First-principles data

According to r2SCAN, an Al2MnTi(100) slab (space group P4/mmm, No. 123) (top layer half a layer of Al, then TiMn) has a specific surface energy of 1.96 J/m^2.

At the r²SCAN+rVV10 level, a ZrBa6S8(100) slab (space group Fm-3m, No. 225) (top layer Ba2ZrS4, then S, from the bulk band edges) shows a CBM depth below vacuum of 2.44 eV.

At the r2SCAN level, a Zn2AgSc3(100) slab (space group P4/mmm, No. 123) (top layer 3 Sc, then AgZn2 and, on the other side, top layer AgZn2, then 3 Sc) shows a mean surface excess energy per unit area of 1.57 J/m^2 and a mean direction-averaged surface stress (tensile positive) of 1.3 N/m.

According to r²SCAN with HSE06 band edges, Li on Sr's site in Sr3Ge2B6O16 (space group P-1) (site 1a at 0 0 0) (remark: further charges may be stable) has a (0/-1) CTL above the VBM of 1.94 eV and a (0/-1) CTL below the CBM of 4.67 eV.

According to r2SCAN, a triiron nitride(010) slab (space group C2221, No. 20) (top layer N, then 2 Fe) has a specific surface energy of 1.77 J/m^2.

According to r2SCAN, the (110) surface of Zr6In2N (space group Fm-3m) (ending in half a plane of Zr over Zr2In2N) has a scalar surface stress ½ Tr f (positive if tensile) of 1.4 N/m.

At the r²SCAN+rVV10 with HSE06 band edges level, the hydrogen interstitial in InAgSeS (space group Cc, No. 9) shows a (+1/0) CTL above the VBM of 1.21 eV and a (+1/0) CTL below the CBM of 0.01 eV.

At the r2SCAN level, a Sc16O15(10-11) slab (space group R-3m, No. 166) (top layer half a layer of Sc, then half a layer of O, 4 Sc, 4 O, 4 Sc and 4 O and, on the other side, top layer half a layer of O, then half a layer of Sc and 3 O) shows a mean surface excess energy per unit area of 1.31 J/m^2 and a mean direction-averaged surface stress (tensile positive) of 1.1 N/m.

According to r²SCAN with HSE06 band edges, oxygen-site nitrogen in Ba2CaB2O6 (space group C2/m, No. 12) (8j site at (0.02, 0.28, 0.27), most favorable growth conditions for the defect) has an energy of defect formation with the Fermi level at the gap centre of 1.75 eV.

According to r2SCAN, a self-trapped hole in tetragonal BaO2 (space group I4/mmm) has a polaron binding energy of 0.93 eV, an energy level above the valence band maximum of 2.15 eV, a strain energy of the distorted lattice of 1.22 eV and a hopping barrier of 0.37 eV.

According to RPA+ on HSE06's orbitals, helium diffusing interstitially in zircon-type hafnium(IV) silicate (neutral charge state) (remark: this method missed its lab check) has an E_m along [0 0 1] of 0.06 eV.

At the r²SCAN with HSE06 band edges level, a zirconium monovacancy in Zr3SiO8 (space group I-42m, No. 121) (4d position, fractional coordinates 0, 0.5, 0.25, optimal growth conditions for forming this defect) (remark: further charges may be stable) shows a formation energy E_f of the defect with charge +1 for a Fermi level at the top of the valence band of 5.67 eV, a formation energy E_f of the defect with charge 0 for a Fermi level at the top of the valence band of 7.14 eV, a formation energy E_f of the defect with charge -1 for a Fermi level at the top of the valence band of 8.81 eV, a formation energy E_f of the defect with charge -2 for a Fermi level at the top of the valence band of 10.70 eV, a formation energy E_f of the defect with charge -3 for a Fermi level at the top of the valence band of 12.19 eV and a formation energy E_f of the defect with charge -4 for a Fermi level at the top of the valence band of 13.92 eV.

At the HSE06 level, S on O's site next to a vacancy of Zn in wurtzite ZnO (space group P63mc) (remark: S_O–v_Zn can rearrange into a lower defect) shows a spin magnetic moment in the +1 charge state of 1 μB, a spin magnetic moment in the 0 charge state of 0 μB and a spin magnetic moment in the -2 charge state of 0 μB.

At the r²SCAN+rVV10 level, a neutral antimony monovacancy in Sb16Se3 (space group R-3m, No. 166) (6c position, (x, y, z) = (0, 0, 0.32), antimony-rich environment) shows a formation energy before relaxation of 0.75 eV.

At the r²SCAN+rVV10 level, RhGeTe4 (space group C2/m, No. 12) shows an E_exf per unit area of 29.9 meV Å⁻², an E_exf of 139 meV per atom, a rigid-layer exfoliation energy of 43.1 meV Å⁻², an exfoliation energy E_exf referenced to a more stable stacking sequence of 30.8 meV Å⁻² and a N(E_F) of the monolayer of 0.25 per eV per atom.

At the r2SCAN level, the complex formed by a gallium monovacancy and nitrogen-site phosphorus in wurtzite gallium mononitride (space group P63mc, No. 186) (remark: P_N–v_Ga can rearrange into a lower defect) shows a (-1/-2) CTL above the VBM of 1.79 eV and a (-2/-3) CTL above the VBM of 2.47 eV.